Q: What does GGA-PBEsol give for Ge replacing Ga (Ge_Ga) (8-fold site) in Y2Pt4ZnGa3 in C222, orthorhombic (1 in every 9 substituted)?
A: The a-axis lattice constant is 5.724 Å, the unit-cell parameter b is 5.725 Å, the c-axis lattice parameter is 10.96 Å, the average distance from the dopant site to its 8 nearest neighbors is 2.706 Å and the volumetric strain based on volume per atom is 0.009 %.

Q: What does r²SCAN give for neutral antisite Sb on the As sublattice (Sb_As) in UAsSb in P4/nmm, tetragonal (24-atom supercell) (remark: doubtful)?
A: The total spin magnetic moment of the cell is 0.635 μ_B.

Q: What does HSE06 give for Y3Co2Sn3 in C2/m, monoclinic?
A: The theoretical band gap is 0.00 eV.

Q: What does rMS-RPBEl give for the (100) surface of CoPdNi2 in I-4m2 (5.4 Å film)?
A: The theoretical band gap is 0.00 eV.